Computed values

Within PBE, ScFeRh (space group Imma) (+3% biaxial strain in the (001) plane, other dimensions held) is found to have a net magnetic moment μ of 0.77 Bohr magnetons per atom.
Within PBEsol, W3MoSe6Te2 (space group Pmm2) (remark: doubtful: the k-points may have missed a band edge, or a crossing of bands) is found to have an electron effective mass m* of 0.62 m_e.